Calculated properties

trigonal Ga₅AlAs₆ (space group #156), (0001) in-plane biaxial strain of -1.2% by PBEsol → lattice parameter a 3.959 Å, c-axis lattice parameter 19.72 Å, calculated density 5.120 g cm⁻³, mean nearest-neighbour distance 2.434 Å, d_min(As–first shell) 2.433 Å, first-shell As bond distance (max.) 2.457 Å
monoclinic Sn₃HfO₈ (space group #12) by PBE0@PBE → calculated minimum direct band gap 4.090 eV
rhombohedral InAlO₃ (space group #167), constrained to the YAlO₃ lattice by r2SCAN → lowest q = 0 optical phonon frequency ν_opt (minus sign if imaginary) -135.2 cm^-1
rhombohedral Ga₃Al₂Sb₃Bi₂ (space group #160) by PET-OMat-S (machine-learned potential) (remark: without LO-TO splitting) → highest optical phonon frequency at Γ 304 cm^-1
trigonal SiGe₇ (space group #156) by Tersoff (force field) → lowest q = 0 optical phonon frequency ν_opt (minus sign if imaginary) 74.57 cm^-1
tetragonal CoNi₂Si₆ (space group #139), pressure: 4.5 GPa by PBE → electronic density of states near the Fermi level (within about 0.2 eV) 0.139 states/eV per atom
bcc V, pressure: 3 GPa by PBEsol → lattice parameter a 2.944 Å, calculated density 6.629 g cm⁻³, mean nearest-neighbour distance 2.550 Å, d_min(V–first shell) 2.550 Å, first-shell V bond distance (max.) 2.550 Å, relative volume variation -1.458 % [lab value: V (Im-3m) at ambient pressure: a = 3.027 Å (298 K), density 6100 kg/m³ (at STP)]
rhombohedral HfSnSe₄ (space group #166) by PBE → ΔEf -0.61 eV atom⁻¹
trigonal InAl₂P₂Sb (space group #156) by PET-MAD-S 1.6 (machine-learned potential) → isotropic shear modulus μ (Hill approximation) 30.19 GPa, VRH Young's modulus 78.20 GPa, C11 110.8 GPa, C12 42.15 GPa, C13 35.28 GPa, C33 125.5 GPa
orthorhombic BaSrCuO₃ (space group #44) by LDA → ΔEf -2.28 eV atom⁻¹
TaMoS2Se2 (space group P3m1), at 1.5 GPa by PBE+D3(BJ) → volume 18.8 Å^3/atom
tetragonal Cu₂MnGaSe₄ (space group #82), +1.6% (001) biaxial strain, out-of-plane dimension fixed by PBEsol → magnetic moment 0.50 Bohr magnetons per atom
tetragonal PdSe (space group #84), (001) in-plane biaxial strain of -3% by PBE → lattice parameter a 6.633 Å, c-axis lattice parameter 7.234 Å, calculated density 7.739 g cm⁻³, mean nearest-neighbour distance 2.454 Å, d_min(Pd–first shell) 2.447 Å, first-shell Pd bond distance (max.) 2.481 Å [lab value: unstrained PdSe (P42/m): density 7.8 g/cm³; unstrained PdSe (tetragonal, P42/m): a = 6.72, c = 6.9 Å]
wurtzite GaN (space group #186), (0001) in-plane biaxial strain of +0.5% by PBE → ΔE vs. the undeformed cell 0.749 meV/atom, half-trace of the in-plane stress tensor (compression negative) 1.973 GPa
MnF2 (space group P42/mnm), on the lattice of NiF2 by r2SCAN → maximum spin magnetic moment on a single atom 4.079 μ_B [lab value: unstrained MnF2 (rutile, P42/mnm): ordered moment 5 μB (for Mn)]
BaSr2MgSi2O8 (space group P-3m1) by SevenNet-0+D3(BJ) (machine-learned potential) → lowest q = 0 optical phonon frequency ν_opt (minus sign if imaginary) 44.38 cm^-1